Simulation summary

Calculations on Hf_{Bi} in a sheet of Bi2F8Ni (substitution level 1/6) with DFT-r2SCAN (remark: not the ground state) yield a total magnetization of the cell of 5 μB and a largest on-site spin moment of 1.537 μB. With DFT-r2SCAN, we obtain for V_{F} (q = 0) (next to 1 Cr) in Ag2CrF8Ga in Cmmm (24-atom host supercell) a total magnetization of the cell of 7 μB and a largest on-site spin moment of 3.157 μB. With r2SCAN+D3(BJ), we obtain for Sb substituting for S (next to 1 Hf and 2 Zr) in HfZr3S4Se4 in P3 (1 in 12) a total magnetization of the cell of 1 μB and a largest on-site spin moment of 0.304 μB. With DFT-PBEsol, we obtain for V_{N} (q = 0) (site 4 of 4) in AlGa5N6 in Pmm2 (48-atom host supercell) (remark: doubtful: the moment doesn't fit the electron count, so bands are partly filled on this k-mesh) a total magnetization of the cell of 0.769 μB and a largest on-site spin moment of 0.037 μB. Calculations on Au_{Sn} in cassiterite (stannic oxide) (substitution level 1/8) with DFT-r2SCAN (remark: doubtful) yield a total magnetization of the cell of 0.500 μB and a largest on-site spin moment of 0.210 μB. Calculations on Li substituting for Si (site 2 of 3) in HP2-SiS2 in P21/c (1 in 12) with BLYP+D3 yield a total magnetization of the cell of 1 μB and a largest on-site spin moment of 0.411 μB. With DFT-HSE06, we obtain for B_{Ge} in kesterite-type CZGS (substitution level 1/4) (remark: doubtful) a total magnetization of the cell of 0.250 μB and a largest on-site spin moment of 0.045 μB. With MS-B86bl, we obtain for O_{i} (q = 0) in cadmium iron oxide (CdFe2O4) in I4_1/amd (28-atom host supercell) a total magnetization of the cell of 0.000 μB and a largest on-site spin moment of 4.045 μB. Calculations on Co_{Fe} in Fe2RbTe3 in C222_1 (substitution level 1/8) with DFT-HSE06 yield a total magnetization of the cell of 1 μB and a largest on-site spin moment of 3.621 μB. Calculations on V_{Rb} (q = 0) in CuK4O2RbSe in P4/mmm (36-atom host supercell) with PBEsol+U yield a total magnetization of the cell of 1 μB and a largest on-site spin moment of 0.088 μB. With DFT-r2SCAN, we obtain for Cr_{Fe} in Br4FeLi2 in Cmmm (substitution level 1/4) a total magnetization of the cell of 16 μB and a largest on-site spin moment of 3.719 μB. Calculations on V_{Si} (q = 0) in MnO7Si2Sr2 in P-42_1m (48-atom host supercell) with r2SCAN+rVV10 yield a total magnetization of the cell of 16 μB and a largest on-site spin moment of 3.411 μB. With r2SCAN+D3(BJ)-ATM, we obtain for N substituting for O (4-fold site) in Ba2Sc2O5 in Cm (1 in 20) a total magnetization of the cell of 1 μB and a largest on-site spin moment of 0.694 μB. Calculations on a neutral H interstitial in ScVCr2O6 in R3 (40-atom cell) with DFT-r2SCAN yield a total magnetization of the cell of 15 μB and a largest on-site spin moment of 2.518 μB. Calculations on a neutral O interstitial in Rb4MnBr6 in R-3c (44-atom cell) with r2SCAN+rVV10 yield a total magnetization of the cell of 20 μB and a largest on-site spin moment of 4.636 μB. Calculations on As_{S} (site 3 of 4) in NbRbS3 in Cm (substitution level 1/18) with DFT-PBEsol yield a total magnetization of the cell of 1 μB and a largest on-site spin moment of 0.372 μB. Calculations on La_{i} (q = 0) in CsF6LaPb in P3 (27-atom host supercell) with GAM (remark: doubtful) yield a total magnetization of the cell of 0.334 μB and a largest on-site spin moment of 0.166 μB. Calculations on Vac_{Ti} (q = 0) in O4TiV in Pmc2_1 (24-atom host supercell) with r2SCAN+D3(BJ) yield a total magnetization of the cell of 0.000 μB and a largest on-site spin moment of 0.000 μB. Calculations on a neutral H interstitial in LiOsCl6 in C2/m (32-atom cell) with DFT-r2SCAN (remark: doubtful) yield a total magnetization of the cell of 0.284 μB and a largest on-site spin moment of 1.698 μB. Calculations on Zn_{Ga} in BiGaO3 in P2_1/c (substitution level 1/8) with WC yield a total magnetization of the cell of 1 μB and a largest on-site spin moment of 0.189 μB. Calculations on In_{Hg} in HgK2P2Rb2 in R-3m (substitution level 1/4) with Hartree-Fock (remark: doubtful) yield a total magnetization of the cell of 1 μB. With DFT (LDA), we obtain for In_{Sn} (site 1 of 3) in S8Sn3Zr in P3m1 (substitution level 1/9) a total magnetization of the cell of 0.988 μB and a largest on-site spin moment of 0.074 μB. With revPBE0, we obtain for Si_{N} (next to 4 In and 2 Sc) in In3N6Sc2Y in Pmmm (substitution level 1/24) a total magnetization of the cell of 1 μB and a largest on-site spin moment of 0.352 μB. Calculations on P substituting for Se in Cd2SSe in P-4m2 (1 in 8) with DFT-PBEsol (remark: doubtful) yield a total magnetization of the cell of 0.333 μB and a largest on-site spin moment of 0.105 μB. With DFT-PBEsol, we obtain for V_{Cd} (q = 0) in CaCdHP in P6_3mc (32-atom host supercell) (remark: doubtful: the moment doesn't fit the electron count, so bands are partly filled on this k-mesh) a total magnetization of the cell of 0.714 μB and a largest on-site spin moment of 0.142 μB. With optB88-vdW, we obtain for V_{In} (q = 0) (site 4 of 4) in Al3GaIn4N8 in Pm (32-atom host supercell) a total magnetization of the cell of 3 μB and a largest on-site spin moment of 0.455 μB. With MGGAC, we obtain for Se substituting for Ga (site 1 of 2) in hexagonal Ga2S3 in P61 (1 in 12) a total magnetization of the cell of 1.003 μB and a largest on-site spin moment of 0.283 μB. Calculations on Ga_{Pb} in CdCsKPb in Ama2 (substitution level 1/8) with DFT-HSE06 yield a total magnetization of the cell of 1 μB and a largest on-site spin moment of 0.166 μB. With DFT-r2SCAN, we obtain for Vac_{Ti} (q = 0) in O6Ti2V in P4_2/mnm (36-atom host supercell) a total magnetization of the cell of 0.000 μB and a largest on-site spin moment of 0.000 μB. Calculations on Bi_{Cr} (q = 0) in BiCrF6 in R-3 (32-atom host supercell) with r2SCAN-L yield a total magnetization of the cell of 9 μB and a largest on-site spin moment of 2.769 μB. Calculations on Pb_{In} (site 1 of 2) in Ag2In2Se6Si in Cc (substitution level 1/8) with DD-PBE0 (remark: doubtful) yield a total magnetization of the cell of 0.500 μB and a largest on-site spin moment of 0.106 μB. With BLYP, we obtain for Ba_{i} (q = 0) in BaO6RuSb in P312 (27-atom host supercell) a total magnetization of the cell of 7 μB and a largest on-site spin moment of 1.675 μB.